Q: What does r2SCAN give for an O atom (bonded to 3 In; 1.53 Å from the defect) at interstitial H (charge -1; as a hydroxyl; nearest metals In at 2.5 Å, In at 2.6 Å, In at 2.6 Å, In at 2.7 Å and In at 3.0 Å) in a-InZnO (In:Zn = 5:1) (remark: such values missed their lab check; a learned potential made the glass; it may ionize in a larger cell; metals trap two of the electrons, and in HSE06 such forms are almost never as stable as charge +1; includes a lasting rearrangement of the glass)?
A: The quadrupole coupling C_Q of ¹⁷O is 3.11 MHz and the field-gradient asymmetry η is 0.15.

Task: estimate the LAK on r2SCAN geometries result for an O atom (bonded to 2 In and 2 Zn; 2.92 Å from the defect) at an O vacancy holding two H (charge +2; as one H on metal and a hydroxyl; the missing O was bonded to 3 In and 1 Zn; nearest metals Zn at 1.7 Å, In at 2.2 Å, In at 2.3 Å, In at 2.5 Å and Zn at 3.0 Å) in amorphous form of InGaZnO4 (remark: such values missed their lab check; a learned potential made the glass).
Answer: quadrupole coupling C_Q of ¹⁷O -2.57 MHz

Task: estimate the LAK on r2SCAN geometries result for an O atom (bonded to 1 Ga and 2 Zn; 2.44 Å from the defect) at interstitial H (charge -1; as a hydroxyl; nearest metals Zn at 2.4 Å, Zn at 2.4 Å, Ga at 2.5 Å, Zn at 2.6 Å and Ga at 2.8 Å) in amorphous In-Ga-Zn oxide (In:Ga:Zn = 4:2:3) (remark: such values missed their lab check; a learned potential made the glass; it may ionize in a larger cell; metals trap two of the electrons, and in HSE06 such forms are almost never as stable as charge +1; the sign means little, as η is near 1).
Answer: quadrupole coupling C_Q of ¹⁷O -4.22 MHz

Q: What does r2SCAN with semicore states give for an O atom (bonded to 2 Ga and 1 Zn at 1.86 to 2.01 Å) in amorphous 1:1:2 indium-gallium-zinc oxide (melt-quench model no. 3, without defects) (remark: such values missed their lab check; a learned potential made the glass)?
A: The quadrupole coupling C_Q of ¹⁷O is 4.65 MHz.

Q: What does r2SCAN give for an O atom (bonded to 1 In and 2 Ga at 1.87 to 2.06 Å) in a-InGaO (In:Ga = 1:1) (melt-quench model no. 3, without defects) (remark: such values missed their lab check; a learned potential made the glass)?
A: The quadrupole coupling C_Q of ¹⁷O is 3.92 MHz and the field-gradient asymmetry η is 0.58.

Task: estimate the r2SCAN result for an O atom (bonded to 2 Ga and 1 Zn; 3.52 Å from the defect) at an O vacancy holding one H (charge +1; as H on metal; the missing O was bonded to 1 In, 1 Ga and 1 Zn; nearest metals Zn at 1.8 Å, In at 2.2 Å, Ga at 2.7 Å, Zn at 3.3 Å and Zn at 3.7 Å) in amorphous 1:3:2 indium-gallium-zinc oxide (remark: such values missed their lab check; a learned potential made the glass).
Answer: quadrupole coupling C_Q of ¹⁷O 5.05 MHz and field-gradient asymmetry η 0.47

Q: What does r2SCAN give for an O atom (bonded to 3 In and 1 Zn; to 3 In and 1 Ga without the defect; 2.46 Å from the defect) at interstitial H (charge -1; as H on metal; nearest metals Ga at 1.5 Å, In at 2.3 Å, In at 2.9 Å, In at 3.1 Å and In at 3.3 Å) in amorphous 2:1:1 indium-gallium-zinc oxide (remark: such values missed their lab check; a learned potential made the glass; usually not the lowest form at this charge; includes a lasting rearrangement of the glass)?
A: The quadrupole coupling C_Q of ¹⁷O is 2.67 MHz and the field-gradient asymmetry η is 0.28.

Q: What does LAK on r2SCAN geometries give for an O atom (bonded to 3 In and 1 Zn at 2.08 to 2.32 Å) in amorphous In-Ga-Zn oxide (In:Ga:Zn = 3:1:2) (defect-free, quenched sample 7) (remark: such values missed their lab check; a learned potential made the glass)?
A: The quadrupole coupling C_Q of ¹⁷O is -3.02 MHz.